First-principles data

| Crystal | Symmetry | Case | Functional | Remark | Result |
|---|---|---|---|---|---|
| GB diffusion of Zr in the Σ5 (310)[001] symmetric tilt GB of fcc Cu | - | - | RPBE | the same calculation in r2SCAN missed its lab check | migration energy of the substitutional zirconium–copper vacancy complex along [001] 1.42 eV; migration energy of the substitutional zirconium–copper vacancy complex along [13̄0] 1.69 eV; Zr interstitial(cy) migration barrier along [13̄0] 1.76 eV |
| interstitial H near the interface of Al2O3 on cation-terminated In0.5Ga0.5As(001) | - | 0.4 Å into the amorphous Al2O3 from interface 1, the upper cation-terminated (001) face of In0.5Ga0.5As against Al2O3, bonded to 1 O at charge +1, bonded to 1 In at charge -1 | HSE06 | one site in one model; one charge is only metastable; includes a wider rearrangement of the stack; the H stays a proton, with its electrons on the stack's own atoms; not converged with the cell's size; a charge may be bound only by the small cell; this method missed its lab check | 0/-1 CTL relative to the In₀.₅Ga₀.₅As VBM 0.81 eV; EC − Et (0/-1, In₀.₅Ga₀.₅As) -0.29 eV; (0/-1) charge transition level above the VBM of amorphous Al₂O₃ 3.15 eV; CTL (0/-1) depth below the a-Al₂O₃ CBM 2.29 eV |
| MoO₂F₂* → MoO₂F* + F* on Mo(110) already carrying 10.7 × 10¹⁴ NH/cm² | - | 1.12 nm² cell | rev-vdW-DF2 | this method missed its lab check on clean surfaces' barriers; the layer rearranges into a higher form than its reference, and a lower one may exist; the barrier may be too high, as the path starts above the reactants' lowest state | intrinsic activation energy of the surface step, from the adsorbed reactant 0.97 eV |
| diamond cubic Si | Fd-3m | Au on Si's site next to interstitial vanadium (V, which isn't a vacancy), charge 0, spin 1, about C3v symmetry, nucleus: Au with 4 Si at 2.34 to 2.44 Å and 1 V at 2.58 Å, part of the defect, 2.58 Å from the atom with the most spin | PBEsol on HSE06 geometries | - | local spin population from Voronoi analysis -0.035 electrons |
| gas-phase protolysis MoH2(EtCp)2 + N2H4 → MoH2(NH2NH)(EtCp) + EtCpH | - | EtCpH: 1-ethylcyclopentadiene | transition-state theory with Eckart tunneling on ωB97M-V//ωB97X-D3(BJ) | this method missed its lab check on rates | log10(k∞/cm³ molecule⁻¹ s⁻¹) at 100 °C -37.7; log10(k∞/cm³ molecule⁻¹ s⁻¹) at 200 °C -33.0; log10(k∞/cm³ molecule⁻¹ s⁻¹) at 300 °C -29.8; log10(k∞/cm³ molecule⁻¹ s⁻¹) at 400 °C -27.6 |
| β-Si₃N₄(0001) with NH₂ at 6.0 × 10¹⁴ cm⁻² and NH at 6.0 × 10¹⁴ cm⁻² | - | reaction N-H* + ZnMe2 → N-ZnMe* + CH4 (first ligand exchange), 1.50 nm² cell | HSE06-D3(BJ)//r2SCAN+rVV10 with a ωB97M-V cluster correction | not checked against measurements | reactant adsorption energy (negative if bound) -0.61 eV; ΔE_rxn (separated reactants → separated products) -0.81 eV; energy of reaction with all products still adsorbed, relative to the isolated reactants -0.97 eV; desorption energy of the gaseous byproduct 0.15 eV |
| amorphous InGaZnO_x (In/Ga/Zn molar ratio 2/1/3) | - | O atom (bonded to 2 In and 2 Zn; 2.62 Å from the defect) at interstitial H (charge +1; as a hydroxyl; nearest metals In at 2.6 Å, Ga at 2.6 Å, In at 2.7 Å, In at 3.1 Å and In at 3.2 Å) | LAK on r2SCAN geometries | such values missed their lab check; a learned potential made the glass; includes a lasting rearrangement of the glass | oxygen-17 quadrupolar coupling C_Q 2.80 MHz |
| Ge at the Σ11 (113)[11̄0] symmetric tilt grain boundary of fcc Ir | - | one solute atom per 0.86 nm² | PBEsol | only its sign in r2SCAN was checked against measurements | change in ideal work of separation per segregant atom, Rice-Wang thermodynamic model, segregant at its most favourable site on either fracture surface (negative if embrittling) -2.11 eV |
| SiI₃* → SiI₂* + I* on the Si-terminated (101̄1) surface of hexagonal MoSi₂ | - | - | harmonic transition-state theory on rev-vdW-DF2 | this method missed its lab check on barriers; the surface itself rearranges; further bonds break past the saddle | log10 of the reverse rate constant in s⁻¹ at 300 °C, per site at unit coverages 6.2 |
| non-crystalline In-Zn oxide of metal composition In:Zn = 1:3 | - | O atom (bonded to 1 In and 3 Zn; 3.04 Å from the defect) at interstitial H (charge -1; as H on metal; nearest metals Zn at 1.5 Å, Zn at 1.8 Å, Zn at 2.1 Å, Zn at 2.7 Å and Zn at 3.1 Å) | HSE06 on r2SCAN geometries | such values missed their lab check; a learned potential made the glass; usually not the lowest form at this charge | oxygen-17 quadrupolar coupling C_Q 3.08 MHz |
| low-cristobalite SiO₂(101) (single-silanol coverage: 4.9 nm⁻²) | - | band of the Si-O stretch of OH bonded to Si (mixed with the motion of the slab's own bonds; 2 modes per cell) at the reacting site after the step O-H* + Si(nPr)Cl3 → O-Si(nPr)Cl2* + HCl, 1.6 nm² cell | rev-vdW-DF2 | not checked against measurements; the product may have lower forms | absolute IR intensity A per cell (E-field perpendicular to the surface) 32 km/mol |
| wurtzite GaN | P63mc | Ca on Ga's site, charge +1, spin 1, about Cs symmetry, nucleus: Ca with 4 N at 2.19 to 2.26 Å, part of the defect, 2.26 Å from the atom with the most spin | HSE06 | the isotropic part lacks core polarization | A_iso(⁴³Ca) -16.0 MHz; anisotropic ⁴³Ca hyperfine constant b (A∥ = a + 2b) 3.00 MHz |
| ZrO₂ (polar orthorhombic Pca2₁) doped with Ga on 6.25% of the cation sublattice and charge-balanced by vacancies on 1.56% of O sites | - | (111) film at +1% biaxial strain, one quasi-random Zr30Ga2O63 cell, uniform polarization reversal with the polar and spacer layers swapping roles | r2SCAN+rVV10 | not checked against measurements | activation barrier for ferroelectric switching 29.1 meV per formula unit; energy difference between the reversed and initial states at fixed dopant positions 24.1 meV per formula unit; ½ΔP on switching, c-axis component 40.8 μC cm⁻²; projection of the spontaneous electric polarisation onto the film normal 23.5 μC cm⁻² |
| 4H-silicon carbide | P6₃mc, No. 186 | native silicon interstitial, 4H polytype, charge +1, spin 1/2, about C1 symmetry, nucleus: C with 4 Si at 1.82 to 1.89 Å, 3.71 Å from the atom with the most spin | HSE06 | this charge is never the stable one; probably depends on the cell's size; sensitive to the k-mesh | A_iso(¹³C) 42.8 MHz; ¹³C anisotropic hyperfine parameter b (A∥ = a + 2b) 0.40 MHz; local spin population from Voronoi analysis 0.011 electrons; s-orbital spin population in the atom's PAW sphere 0.005 electrons; local p-channel spin population (PAW-sphere projection) -0.002 electrons |
| Si–N bond-breaking reaction between OH⁻ and a cluster mimicking silicon nitride (SiF₃-N(SiH₃)₂) under aqueous conditions | - | 1 further explicit water, etchant at 1 mol/L, associative path | ωB97M-V/C-PCM//B3LYP-D4 | this method missed its lab check; with so few waters the barrier may be far off; ωB97M-V's Si-N barriers are far below those from measured etch rates | effective activation Gibbs energy at 25 °C (maximum rise above the lowest preceding minimum, reactants included) 98.0 kJ mol⁻¹; log10 of the pseudo-first-order Eyring rate constant per bond in s⁻¹ at 25 °C and 1 mol/L etchant -4.4 |
| O diffusion along the coincidence interface of Ru(0001) with two sheets of graphene | - | matched at 13:16 surface cells, rotated by 13.9°, graphene strained by -1% and -1% | r2SCAN+rVV10 | the same calculation in r2SCAN missed its lab check; an idealized interface | E_segr vs the solute in its ground-state site in bulk Ru (<0 = bound) -2.90 eV |
| single Co atom adsorbed at the B step edge (triangular microfacet) of Ag(111) | - | - | RPBE | the same calculation in r2SCAN+rVV10 missed its lab check on barriers | activation energy for adatom hopping on the upper terrace 0.057 eV; activation energy for adatom hopping along the foot of the step 0.276 eV; interlayer hopping barrier Ea, upper step edge → lower terrace 0.385 eV; additional step-edge barrier for hopping down, taken as descent saddle energy minus terrace saddle energy 0.300 eV; exchange barrier for interlayer transport down the step, measured from the upper-edge site 0.066 eV; ΔEES for the exchange mechanism, ETS(descent) − ETS(terrace) -0.019 eV |
| adsorbed CH₃CH₂OH on Rh(111) with preadsorbed F at 9.9 atoms/nm² | - | 1.01 nm² cell | rev-vdW-DF2 | - | q_Bader(ads) 0.27 e; work function shift upon adsorption -0.96 eV; highest harmonic wavenumber of the adsorbate 3049 1/cm |
| clean amorphous HfO₂ after replacing O with 2 Br at 2.5 nm⁻² | - | recoil ejection of HfBr from the surface, kick along the outward normal to the group HfBr as a whole with ligands that it shared with its neighbours, which has 3 Hf-O, 3 Hf-Br and 1 Br-Hf bonds to the surface and whose Hf lies 1.62 Å below the highest atom, 1.19 nm² cell at 0 K | HSE06 on r2SCAN geometries | not checked against measurements; a learned potential made the glass | rigid separation energy of neutral HfBr from the surface (no atoms relaxed) 18.50 eV |
| amorphous TiSi2O6 | - | one CH4 molecule, at one cell's bottleneck, in a ring of 4 Ti, 4 Si and 8 O atoms, centred 1.79 Å from the nearest atom of the undisturbed glass, closest contact H to O 2.20 Å | PBE0-D3(BJ) on r2SCAN+rVV10 geometries | not checked against measurements; a learned potential made the glass; bonds of the glass change | permeation barrier (highest point on the lowest-barrier path through the glass, relative to the free gas) 1.79 eV; percolation barrier for diffusion through the glass, measured from the deepest site 2.15 eV |
| N diffusion along the (20-21)[1-210] symmetric tilt grain boundary in hcp Ru | - | - | PBEsol | the same calculation in r2SCAN missed its lab check | activation enthalpy of diffusion in the [12̄10] direction, including any defect formation enthalpy 0.96 eV; activation enthalpy of diffusion in the [101̄4̄] direction, including any defect formation enthalpy 2.34 eV; activation energy difference relative to bulk diffusion, along the easiest direction -0.11 eV; Qgb,min − Q_bulk + E_seg -1.42 eV |
| amorphous In-Zn oxide (In:Zn = 2:1) | - | O atom (bonded to 3 In and 1 Zn; 2.35 Å from the defect) at an O vacancy (charge +2; the missing O was bonded to 3 In and 1 Zn; nearest metals Zn at 2.1 Å, In at 2.4 Å, In at 2.5 Å, In at 3.0 Å and Zn at 3.7 Å) | LAK on r2SCAN geometries | such values missed their lab check; a learned potential made the glass; includes a lasting rearrangement of the glass; the sign means little, as η is near 1 | oxygen-17 quadrupolar coupling C_Q -2.37 MHz |
| gaseous MgPhCl⁺ | - | doublet, rearranged, cation of: chloro(phenyl)magnesium | ωB97X-D3(BJ) | - | zero-point energy EZP 2.496 eV |
| the gas-phase insertion GaF3 + SiHCl → Ga(SiHClF)F2 | - | - | PBE0-D3(BJ)//ωB97X-D3(BJ) | - | reaction enthalpy ΔHr (298 K) -287.4 kJ mol⁻¹ |
| non-crystalline In-Ga oxide of metal composition In:Ga = 2:1 | - | O atom (bonded to 2 In and 1 Ga; 3.27 Å from the defect) at an O vacancy (charge 0; the missing O was bonded to 2 In and 1 Ga; nearest metals In at 1.7 Å, In at 1.9 Å, Ga at 2.0 Å, In at 3.6 Å and In at 3.8 Å) | r²SCAN | not checked against measurements; a learned potential made the glass; with the core hole its sign may differ | O 1s binding energy shift in the initial-state approximation, relative to the O mean in the pristine film -0.23 eV; initial-state contribution to the O 1s binding energy shift, referenced to the same atom with no defect present 0.06 eV |
| bilayer of GaSe-type In2SSe (S-In-In-Se from the bottom) in AbbA AccA stacking | - | sites lettered from the bottom, anions in capitals | rev-vdW-DF2 | not checked against measurements | ΔV (top vacuum − bottom vacuum) 468.5 mV |
| a-WO₃ | - | reaction W-O + H2S → W-SH + H-O of one molecule with one W-O bond, at one 1.81 Å bond picked as typical, with the attacked W bonded to 4 O, and the leaving O to 2 W at an angle of 124° to the bond, at the transition state | r2SCAN+rVV10 | a learned potential made the glass; its cells are open ones, with large voids; the attacked bond doesn't fully break | net charge on the attacked W by Bader partitioning 2.82 e; AIM charge on the departing oxygen atom -1.17 e; net Bader charge on the reacting molecule's S -0.40 e; QTAIM charge of the transferred H atom 0.46 e |
| stibnite antimony trisulfide | Pnma, No. 62 | sulfur-site tin, on the 4c site with 3 Sb neighbours at a mean 2.75 Å, with the pure elements as reservoirs | rev-vdW-DF2 with HSE06 band edges | not checked against measurements | ΔHf (EF = E_VBM + Eg/2) 1.46 eV; lowest-formation-energy charge state at midgap 0.00 e |
| HF on the Si-terminated tetragonal WSi₂(112) surface at an initial F coverage of 16.9 atoms/nm² | - | 1.24 nm² cell | RPBE//rev-vdW-DF2 | the same calculation in rev-vdW-DF2 missed its lab check on clean surfaces; the surface itself rearranges; the layer has a lower arrangement that the search missed; may include a further rebuilding of the surface | adsorption energy (negative values indicate binding) -0.01 eV; weakening of adsorption relative to the clean surface (positive if weaker) 0.07 eV |
| O_i near the SiO₂/Si(001) interface in model 3 | - | 0.1 Å into the Si from interface 1, bonded to 2 Si at charge 0, bonded to 2 Si at charge -2 | TASK | one site in one model; shallow levels aren't counted | thermodynamically stable charge state across the entire band gap of Si 0.00 e |
| amorphous InGaZnO_x (In/Ga/Zn molar ratio 3/2/1) | - | O atom (bonded to 3 In and 1 Ga; 3.69 Å from the defect) at interstitial H (charge -1; as H on metal; nearest metals In at 1.8 Å, Ga at 2.0 Å, Zn at 2.0 Å, Ga at 2.8 Å and Ga at 3.1 Å) | HSE06 on r2SCAN geometries | such values missed their lab check; a learned potential made the glass; usually not the lowest form at this charge | oxygen-17 quadrupolar coupling C_Q -3.30 MHz |
| ZrF₃ on Si-terminated ZrSi₂(021) (cell axes c < a < b) | - | - | optB88-vdW//rev-vdW-DF2 | the same calculation in rev-vdW-DF2 missed its lab check | adsorption energy (negative values indicate binding) -3.03 eV; ΔEf (vs. Zr(s), HF(g), H₂(g)) -6.54 eV |